Computed values

With r²SCAN, we obtain for InAlP2 (P-4m2) with Zn on 3.12% of the Al sites (3.4×10²⁰ cm⁻³) (ordered alloy, periodic array of neutral dopants, at the undoped r2SCAN lattice) (remark: not checked against measurements) a mean linear lattice strain if the cell were freed of -0.005 %, a lattice strain along c if the cell were freed of 0.097 %, a lattice strain perpendicular to c if the cell were freed of -0.055 %, a linear lattice strain per dopant density of -0.14 Å³ and a theoretical change in the band gap from the dopants' lattice strain alone of -0.005 eV.

Calculations on the band of the symmetric C-H stretch of CH2 bonded to two C (one mode per cell) at the reacting site after the step O-H* + Ru(EtCp)2 → O-Ru(EtCp)* + EtCpH on hydroxylated α-Al2O3(0001), with 15.3 bridging OH per nm² (1.4 nm² cell) with rev-vdW-DF2 (remark: such values missed their lab check in r2SCAN+rVV10; the product may have lower forms) yield a harmonic wavenumber of 2897 cm-1.